Compound, Space group, Theory, Result
monoclinic LiTiOF, "Pc, #7", r2SCAN, bulk modulus B_0 93 GPa
triclinic BaTiO(BO₃)F, "P1, #1", DD-r2SCANH with spin-orbit coupling, DD-r2SCANH minimum direct gap minus fundamental gap 0.23 eV